Simulation summary

PtAl₂ (space group Fm-3m), fluorite lattice, pulled along [210], free to deform laterally and in shear by DFT (PBEsol) (remark: past the first instability in r2SCAN) -> true stress in tension at 25% strain 23.9 GPa, true stress in tension at 27.5% strain 25.3 GPa, true stress in tension at 30% strain 26.2 GPa, true stress in tension at 32.5% strain 26.5 GPa, true stress in tension at 35% strain 26.0 GPa, true stress in tension at 37.5% strain 24.5 GPa
Ru (space group P6₃/mmc), periodically ordered alloy containing 1 Cr_Ru per 16 Ru lattice sites, neutral Ru₁₅Cr supercell, space group P-6m2, uniaxial tension along [0001], all other stress components relaxed by RPBE -> true stress in tension at 12.5% strain 35.2 GPa, true stress in tension at 13.8% strain 34.4 GPa, true stress in tension at 15% strain 33.6 GPa
NiSi₂ (space group Fm-3m), fluorite lattice, pulled along [110], free to deform laterally and in shear by DFT (r2SCAN) -> true stress in tension at 1% strain 1.63 GPa, true stress in tension at 2.5% strain 3.67 GPa, true stress in tension at 5% strain 6.66 GPa, true stress in tension at 7.5% strain 9.55 GPa, true stress in tension at 10% strain 13.0 GPa, true stress in tension at 12.5% strain 16.2 GPa
Ga2O3 (space group C2/m), β-gallia-type structure, axes b < c < a, β = 104°, in uniaxial strain normal to (010), lateral lattice held by DFT (r2SCAN) (remark: past the first instability in r2SCAN) -> true stress in tension at 27% strain 31.4 GPa
Mo (space group Im-3m), ordered alloy with Os on 1 of 16 Mo sites, neutral Mo15Os cell of symmetry Pm-3m, in tension along [100], other stresses relaxed by DFT (r2SCAN) -> true stress in tension at 12.5% strain 28.5 GPa, true stress in tension at 13.8% strain 27.8 GPa, true stress in tension at 15% strain 25.9 GPa
BaF₂ (space group Fm-3m), fluorite lattice, pulled along [100], free to deform laterally and in shear by DFT (r2SCAN) -> true stress in tension at 15% strain 10.9 GPa
Co (space group P6₃/mmc), uniaxial strain εzz, z ⊥ (10-10), εxx = εyy = εxy = 0 by DFT (r2SCAN) (remark: past the first instability in PBEsol) -> true stress in tension at 15% strain 26.2 GPa, true stress in tension at 18% strain 27.8 GPa, true stress in tension at 18.8% strain 28.2 GPa, true stress in tension at 19.5% strain 28.6 GPa, true stress in tension at 21% strain 29.4 GPa, true stress in tension at 24% strain 30.4 GPa
Cu (space group Fm-3m), periodically ordered alloy containing 1 Al_Cu per 16 Cu lattice sites, neutral Cu₁₅Al cell of space group Im-3m, uniaxial tension along [110], other stress components relaxed by DFT (PBEsol) -> true stress in tension at 1% strain 1.42 GPa, true stress in tension at 2.5% strain 3.11 GPa, true stress in tension at 5% strain 4.82 GPa, true stress in tension at 6.2% strain 5.18 GPa, true stress in tension at 6.9% strain 5.18 GPa, true stress in tension at 7.5% strain 5.23 GPa
RuO₂ (space group P4₂/mnm), rutile type, tensile loading in the [110] direction, transverse and shear stresses relaxed by DFT (r2SCAN) (remark: run without spin, though a magnetic state lies lower at the highest stress; past the peak, where the crystal may have given way; past the first instability in r2SCAN) -> true stress in tension at 9.7% strain 21.1 GPa
VN (space group Fm-3m), [110] tensile deformation with full transverse and shear relaxation by DFT (r2SCAN) (remark: in r2SCAN the structure is unstable, or nearly so, even before it's strained) -> true stress in tension at 1% strain 4.07 GPa, true stress in tension at 2.5% strain 9.46 GPa, true stress in tension at 5% strain 16.3 GPa, true stress in tension at 7.5% strain 19.0 GPa, true stress in tension at 10% strain 21.8 GPa, true stress in tension at 12.5% strain 26.7 GPa